DFT results

Compound  Symmetry  System  Functional  Calculated VBM–CBM gap [eV]
orthorhombic Hf4TiPt3  Cmmm, No. 65  on the lattice of Ta4TiPt3  LDA  0.0